Q: What does rMS-RPBEl give for the (111) surface of VRu3 in Pm-3m (13.0 Å film)?
A: The vacuum work function is 4.6 eV.

Task: estimate the r²SCAN-L result for the (101̄0) surface of Ti₂Sn intermetallic in #194 (film 16.3 angstroms in thickness).
Answer: vacuum work function 4.1 eV

Task: estimate the r²SCAN+D3(BJ)+SOC result for the (110) surface of NbIr₅Ga₄ intermetallic in #123 (film 8.3 angstroms in thickness).
Answer: vacuum work function 4.9 eV

Q: What does r²SCAN+SOC give for the (11-20) surface of AuPd2InSn2 in P-3m1 (9.1 Å film)?
A: The vacuum work function is 4.6 eV.

Q: What does DFT (r2SCAN) give for the (001) surface of GdNi4As2 in P42/mnm (9.3 Å film)?
A: The vacuum work function is 4.1 eV.

Q: What does r²SCAN+SOC give for the (110) surface of gold germanide (Au₈Ge) in #139 (film 6.2 angstroms in thickness)?
A: The vacuum work function is 5.2 eV.

Task: estimate the DFT (r2SCAN) result for the (110) surface of MoMnFeGa intermetallic in #216 (film 6.1 angstroms in thickness) (remark: doubtful).
Answer: vacuum work function 4.5 eV

Q: What does DFT (r2SCAN) give for the (100) surface of Au₄Cu intermetallic in #87 (film 6.4 angstroms in thickness)?
A: The vacuum work function is 4.9 eV.

Q: What does DFT (r2SCAN) give for a (001)-oriented slab of CoNi₂ intermetallic (approx. thickness: 12 Å, orientation: {111} (parent cubic basis), substitution: Cu for outermost Ni)?
A: The vacuum work function is 4.9 eV.

Task: estimate the EV93 result for the (101̄0) surface of Sc₂CoAl₃ intermetallic in #194 (film 13.6 angstroms in thickness).
Answer: vacuum work function 3.2 eV

Q: What does optB88-vdW give for a (100)-oriented slab of TiPd intermetallic (approximately 11 Å thick, with Au on the outermost Pd sites)?
A: The vacuum work function is 4.9 eV.

When YbB6 (Pm-3m) is measured, the work function is 3.13 eV (Richardson constant 2.5 A/cm2K2).
Task: estimate the DFT (r2SCAN) result for the (110) surface of ytterbium boride (YbB₆) in #221 (film 5.8 angstroms in thickness).
Answer: vacuum work function 5.3 eV

Q: What does hybrid DFT (HSE06) give for the (101̄0) surface of hafnium aluminum arsenide (Hf₆AlAs₂) in #189 (film 12.5 angstroms in thickness)?
A: The vacuum work function is 3.6 eV.

Task: estimate the DFT-LDA result for the (110) surface of Ti₃Sn intermetallic in #63 (film 15.0 angstroms in thickness).
Answer: vacuum work function 4.4 eV

Task: estimate the hybrid DFT (HSE06) result for a (110)-oriented slab of VNi₅ intermetallic (approximately 9 Å thick, {311} in cubic notation).
Answer: vacuum work function 4.7 eV

Task: estimate the DFT (r2SCAN) result for the (101̄0) surface of RuRh intermetallic in #164 (film 9.3 angstroms in thickness).
Answer: vacuum work function 4.9 eV